Y$_{2}$Pd$_{2}$Au (P4/mbm) by DFT-r2SCAN => N(E$_{F}$) including spin-orbit coupling 0.56 per eV per atom